First-principles data

Formula; System; Method; Remark; Peak binding force on the escaping fragment [eV/Å]; Upward displacement of the departing fragment at the peak retarding force [Å]
HF-treated Si(111) (starting termination of one H per top Si, uptake of 2.6 HF per nm²); recoil ejection of F from the surface, kick along the outward normal to the F atom, which has 1 F-Si bond to the surface and is outermost, 1.15 nm² cell at 0 K, one trajectory after a recoil of 4.881 eV, the departing fragment being the kicked atoms with any ligands that hung on them, less any that have broken away; r2SCAN molecular dynamics; -; 4.23; 1.37
HCl-modified a-InGaZnO4 (6.0 HCl per nm² added to the bare surface); recoil ejection of ZnCl from the surface, centre-of-mass kick of 4.814 eV on ZnCl along the outward normal, anchored by 1 Zn-O and 2 Zn-Cl bonds, Zn 1.76 Å under the highest atom, 1.16 nm² cell, 0 K, one trajectory, fragment defined as the kicked atoms plus attached ligands, excluding any that came off; r2SCAN molecular dynamics; "may be off, as the trajectory didn't conserve energy well; a learned potential made the glass"; 1.59; 2.15
amorphous HfO2 with 6.7 OH per nm², then modified (added HCl: 6.7 per nm²); recoil ejection of H3O from the surface, kick along the outward normal to the group H3O as a whole, which has no covalent bonds to the surface and whose O lies 0.41 Å below the highest atom, 1.19 nm² cell at 0 K, one trajectory after a recoil of 3.361 eV, the departing fragment being the kicked atoms with any ligands that hung on them, less any that have broken away; r2SCAN molecular dynamics; "may be off, as the trajectory didn't conserve energy well; a learned potential made the glass"; 5.17; 3.95
a-Al2O3 with OH (reconstructed), OH → F at 5.4 nm⁻²; recoil ejection of AlF from the surface, one trajectory at a recoil energy of 21.57 eV, collective outward-normal kick to AlF including bridging ligands, 3 Al-O and 1 F-Al surface bonds, Al 2.24 Å below the highest atom, 1.11 nm² cell, 0 K, departing species defined as the kicked atoms and any ligands hanging on them, excluding any that split off; r2SCAN molecular dynamics; a learned potential made the glass; 7.68; 3.50
initially adsorbate-free Mo(110) slab with N added at an areal density of 4.8 nm⁻²; recoil ejection of MoN from the surface, single trajectory, E_recoil = 10.92 eV, whole-group kick of MoN (shared ligands counted) outward along the normal, 10 Mo-Mo + 1 Mo-N + 2 N-Mo anchoring bonds, Mo depth 0.94 Å below the highest atom, 0.84 nm² cell at 0 K, departing fragment = kicked atoms + attached ligands − anything broken off; r2SCAN molecular dynamics; -; 5.42; 0.65